Pd$_{5}$Ni in R32, (10-10) slab, slab thickness = 6.7 Å; r2SCAN; average DOS within approximately ±0.2 eV of the Fermi level 0.860 states/eV per atom; largest local spin magnetic moment μ$_{spin}$ 1.295 μ_B
Hf$_{2}$TaSe$_{6}$, neutral hafnium on the tantalum site ($\mathrm{Hf_{Ta}}$) in a sheet, supercell size: 36 atoms, reference: pure elements; MACE-MPA-0 (machine-learned potential); formation enthalpy -1.79 eV
ThIrSi$_{3}$ in I4mm, neutral silicon on the iridium site ($\mathrm{Si_{Ir}}$), -2% biaxial strain in the (001) plane of the ordered structure, 25-atom supercell; PBEsol; average DOS within approximately ±0.4 eV of the Fermi level 0.470 states/eV per atom
SrSeO$_{4}$ in I4$_{1}$/a, (001) slab, slab thickness = 12.1 Å; LDA; ionization potential (IP) 7.41 eV